* zirconia (space group Pca2_1), Re on the Zr site (Re_Zr): r2SCAN meta-GGA Bader charge on Re for defect charge state q = -5 0.54 e